tetragonal NiSi3P4 (I-42m), (110) surface plane, terminated by NiSiP2 over Si2P2 | DFT-r2SCAN | work function Φ: 5.0 eV
Na2MgPb (P63/mmc), (10-10) surface, ending in half a plane of Mg over Na2Pb | DFT-r2SCAN | work function Φ: 2.9 eV
tetragonal Fe2Pd3Au (P4/mmm), (101) surface plane, terminated by FePd over PdAu | DFT-r2SCAN | work function Φ: 4.5 eV
Hf4CuSi4 (C2/m), (001) surface, ending in HfSi over HfSi and Cu | DFT-r2SCAN | work function Φ: 3.7 eV
orthorhombic ordered TiGe1.5Si0.5 (C2221), (130) surface plane, terminated by Ti2Ge3Si over Ti2Ge3Si | DFT-r2SCAN | work function Φ: 4.2 eV
cubic PuSn3 (Pm-3m), (110) surface plane, terminated by PuSn over 2 Sn | DFT-r2SCAN | work function Φ: 3.4 eV
monoclinic Ba4InIr3O12 (C2/m), (001) surface plane, terminated by a half layer of In over O | DFT-r2SCAN | work function Φ: 4.6 eV
hexagonal SrAu6In4 (P-6), (10-10) surface plane, terminated by a half layer of Au over Au and In | DFT-r2SCAN | work function Φ: 4.2 eV